Formula, Symmetry, Theory, Result
Y3Fe7Ga2, "R-3m, no. 166", DFT (r2SCAN), site moments (Ga) -0.13 μB
VFe2Rh3, "Cmmm, no. 65", DFT (r2SCAN), site moments (V) -1.19 μB
K2MgPuS4, "P2/m, no. 10", DFT (r2SCAN), site moments (Pu) 4.04 μB
ZrNi4In, "F-43m, no. 216", DFT (r2SCAN), site moments (Ni) 0.08 μB
Cu6CoGeS8, "F-43m, no. 216", DFT (r2SCAN), site moments (Cu) -0.05 μB; site moments (Co) 1.94 μB
KIn2CrF6, "Pnnm, no. 58", r2SCAN+U, site moments (Cr) 2.42 μB
KLiWF6, "C2/c, no. 15", r2SCAN+U, site moments (W) 0.93 μB
NiRh3Zn2, Cmmm, DFT (r2SCAN), site moments (Ni) 1.19 μB
Ir2FeAl, "Fm-3m, no. 225", DFT (r2SCAN), site moments (Ir) 0.57 μB; site moments (Fe) 3.42 μB
VRuB, "P-62m, no. 189", DFT (r2SCAN), site moments (V) 0.42 μB; site moments (Ru) 0.06 μB
CoNi12Rh3, "P4/mmm, no. 123", DFT (r2SCAN), site moments (Co) 2.06 μB
Tl2Sc2USe6, "C2/m, no. 12", r2SCAN+rVV10, site moments (U) 1.98 μB
CsMnP4O12, "P21, no. 4", r2SCAN+U, site moments (Mn) 3.36 μB
Ca2MnScO6, "P21/c, no. 14", r2SCAN+U, site moments (Mn) 2.49 μB
TiV2Pt9, "P4/mmm, no. 123", DFT (r2SCAN), site moments (Ti) 0.05 μB; site moments (V) 1.74 μB
RhPd2Pt8, C2/m, DFT (r2SCAN), site moments (Rh) 1.08 μB; site moments (Pd) 0.31 μB
Zr4Co, "I4/m, no. 87", DFT (r2SCAN), site moments (Co) 1.53 μB
Ba2RhPd4Sb3, "P-4m2, no. 115", DFT (r2SCAN), site moments (Rh) 0.76 μB
EuMgZnAs2, "P3m1, no. 156", DFT (r2SCAN), site moments (Eu) 6.84 μB
HfZrCoCu, "F-43m, no. 216", DFT (r2SCAN), site moments (Hf) -0.24 μB; site moments (Zr) -0.28 μB; site moments (Co) 1.53 μB; site moments (Cu) -0.07 μB
C30H16Cl2CuN4O4, "P-1, no. 2", r2SCAN+rVV10, site moments (Cu) 0.61 μB; site moments (Cl) 0.09 μB
TaFe2Pt8, "C2/m, no. 12", DFT (r2SCAN), site moments (Ta) -0.08 μB; site moments (Fe) 3.44 μB
Mg2Co3P, R-3m, DFT (r2SCAN), site moments (Mg) -0.06 μB; site moments (Co) 0.89 μB; site moments (P) -0.03 μB
MnCrF5, "C2/c, no. 15", r2SCAN+U, site moments (Mn) 4.18 μB; site moments (Cr) 2.43 μB
Rb3K3CrCl8, "C2/m, no. 12", r2SCAN+U+rVV10, site moments (Cr) 3.50 μB
RbPuRuO6, "Imma, no. 74", r2SCAN+U, site moments (Pu) 2.18 μB
CrRuAs2, "Pmn21, no. 31", DFT (r2SCAN), site moments (Cr) 2.74 μB; site moments (Ru) 0.04 μB
Y7IrS5, "Cmc21, no. 36", DFT (r2SCAN), site moments (Ir) 0.03 μB
Y5Al2Se2, "Cmce, no. 64", DFT (r2SCAN), site moments (Al) -0.03 μB
Mn5Ge, Cmmm, DFT (r2SCAN), site moments (Ge) -0.05 μB
EuZn(OH)4·H2O, "P-1, no. 2", DFT (r2SCAN), site moments (Eu) 6.71 μB
Rb4La3PuO8, R-3m, DFT (r2SCAN), site moments (Pu) 4.41 μB